Simulation summary

formula; space group; case; theory; remark; phononic thermal conductivity at 300 K with 1 × 10¹⁷ defects per cubic centimeter [W/(m·K)]; phononic thermal conductivity at 300 K with 1 × 10¹⁸ defects per cubic centimeter [W/(m·K)]; lattice thermal conductivity (LTC) with 1 × 10^19 defects/cm^3 at T = 300 K [W/(m·K)]; lattice heat conductivity for 1 × 10²⁰ defects per cubic centimetre at 300 K [W/(m·K)]; κ_lat(300 K) at a defect concentration of 1×10²¹ cm⁻³ [W/(m·K)]
wurtzite InN; P63mc; Y on In's site, neutral, averaged over directions; r²SCAN + T-matrix and Boltzmann transport; this method missed its lab check; 118; 117; 113; 87.0; 39.2